Q: What does rev-vdW-DF2 give for an ordered monolayer of the amine C8H19N (R-NH2 → RNH2*, R = octyl) on bare θ-TaN(0001), ending in Ta (3.84 molecules per nm², 2 per cell) (remark: not checked against measurements; the uncoated surface has a lower, rebuilt form)?
A: The ΔE_rxn per molecule (vs uncoated surface + gas, negative if favourable) is -1.75 eV and the area-normalized reaction energy with respect to the uncoated substrate and the vapor (negative values favorable) is -6.7 eV/nm².

Q: What does optB88-vdW on rev-vdW-DF2 geometries give for an ordered monolayer of the phosphonic acid C2H7O3P (R-PO(OH)2 → RPO3H* + H*, R = ethyl, H* on a surface anion) on bare TiO2(110) in the rutile structure (5.23 molecules per nm², 2 per cell) (remark: not checked against measurements; sensitive to the slab's thickness; not every molecule is bonded to the surface; a proton has passed between the heads, so the equation gives their average form)?
A: The ΔE_rxn per molecule (vs uncoated surface + gas, negative if favourable) is -2.19 eV.

Task: estimate the rev-vdW-DF2 result for an ordered monolayer of the phosphonic acid C10H6F17O3P (R-PO(OH)2 → RPO3H* + ½ H2, R = 1H,1H,2H,2H-perfluorodecyl) on bare Cu(110) (2.79 molecules per nm², 1 per cell) (remark: not checked against measurements; a thicker slab binds a little more weakly).
Answer: ΔE_rxn per molecule (vs uncoated surface + gas, negative if favourable) -2.50 eV and area-normalized reaction energy with respect to the uncoated substrate and the vapor (negative values favorable) -7.0 eV/nm²

Task: estimate the r2SCAN+rVV10 on rev-vdW-DF2 geometries result for an ordered monolayer of the phosphonic acid C6H6F9O3P (R-PO(OH)2 → RPO3H* + H*, R = 1H,1H,2H,2H-perfluorohexyl, H* on a surface anion) on bare rutile SnO2(110) (3.11 molecules per nm², 2 per cell) (remark: not checked against measurements; sensitive to the slab's thickness; a proton has passed between the heads, so the equation gives their average form).
Answer: ΔE_rxn per molecule (vs uncoated surface + gas, negative if favourable) -4.17 eV

Task: estimate the BEEF-vdW on rev-vdW-DF2 geometries result for an ordered monolayer of the thiol C11H22S (R-SH → RS* + H*, R = undec-10-enyl, H* on a surface anion) on bare AlN(10-10) (2.59 molecules per nm², 2 per cell) (remark: not checked against measurements).
Answer: ΔE_rxn per molecule (vs uncoated surface + gas, negative if favourable) -3.47 eV

Task: estimate the BEEF-vdW on rev-vdW-DF2 geometries result for an ordered monolayer of the sulfonic acid C10H5F17O3S (R-SO3H → RSO3* + H*, R = 1H,1H,2H,2H-perfluorodecyl, H* on a surface anion) on bare wurtzite ZnO(10-10) (1.99 molecules per nm², 1 per cell) (remark: not checked against measurements).
Answer: ΔE_rxn per molecule (vs uncoated surface + gas, negative if favourable) -3.37 eV

Q: What does r2SCAN+rVV10 on rev-vdW-DF2 geometries give for an ordered monolayer of the phosphonic acid C7H9O3P (R-PO(OH)2 → RPO3H* + ½ H2, R = benzyl) on Ta(110) (clean surface) (4.35 molecules per nm², 2 per cell) (remark: not checked against measurements)?
A: The ΔE_rxn per molecule (vs uncoated surface + gas, negative if favourable) is -3.69 eV and the work function Φ of the uncoated substrate is 5.00 eV.

Q: What does rev-vdW-DF2 give for an ordered monolayer of the silanetriol C18H40O3Si (O-H* + R-Si(OH)3 → O-Si(OH)2R* + H2O, R = octadecyl) on hydroxylated α-Al2O3(1-102), with 4.1 terminal OH and 4.1 bridging OH per nm² (4.11 molecules per nm², 1 per cell) (remark: not checked against measurements; the silanes aren't cross-linked)?
A: The ΔE_rxn per molecule (vs uncoated surface + gas, negative if favourable) is -3.14 eV and the area-normalized reaction energy with respect to the uncoated substrate and the vapor (negative values favorable) is -12.9 eV/nm².

Q: What does rev-vdW-DF2 give for an ordered monolayer of the phosphonic acid C7H9O3P (R-PO(OH)2 → RPO3H* + ½ H2, R = benzyl) on bare TiN(100) (3.2 molecules per nm², 2 per cell) (remark: not checked against measurements)?
A: The ΔE_rxn per molecule (vs uncoated surface + gas, negative if favourable) is -3.37 eV, the area-normalized reaction energy with respect to the uncoated substrate and the vapor (negative values favorable) is -10.8 eV/nm² and the work function Φ of the uncoated substrate is 3.19 eV.

Task: estimate the r2SCAN+rVV10 on rev-vdW-DF2 geometries result for an ordered monolayer of the alcohol C12H26O (R-OH → RO* + H*, R = dodecyl, H* on a surface anion) on bare monoclinic ZrO2(001) (3.73 molecules per nm², 1 per cell) (remark: not checked against measurements; the surface may rebuild to a lower form).
Answer: ΔE_rxn per molecule (vs uncoated surface + gas, negative if favourable) -3.11 eV

Task: estimate the rev-vdW-DF2 result for an ordered monolayer of the thiol C6HF5S (R-SH → RS* + ½ H2, R = pentafluorophenyl) on Ni(111) (clean surface) (3.85 molecules per nm², 2 per cell) (remark: not checked against measurements).
Answer: ΔE_rxn per molecule (vs uncoated surface + gas, negative if favourable) -1.86 eV, area-normalized reaction energy with respect to the uncoated substrate and the vapor (negative values favorable) -7.2 eV/nm² and work function Φ of the uncoated substrate 5.37 eV

Task: estimate the r2SCAN+rVV10 on rev-vdW-DF2 geometries result for an ordered monolayer of the thiol C6H6S (R-SH → RS* + H*, R = phenyl, H* on a surface anion) on bare RuO2(110) surface (2.55 molecules per nm², 1 per cell) (remark: not checked against measurements; r2SCAN+rVV10's magnetism here may be an artefact; without spin, though the layer may be magnetic).
Answer: ΔE_rxn per molecule (vs uncoated surface + gas, negative if favourable) -2.78 eV